{"formula": "Ba9Sb2Te6", "sg": "P-31m", "xc": "r2SCAN+rVV10", "G [GPa]": 14, "tensile modulus [GPa]": 36}
{"formula": "AsSc2Si", "sg": "I4_1/amd, tetragonal", "xc": "DFT-r2SCAN", "magnetization M [μ_B/atom]": 0.00}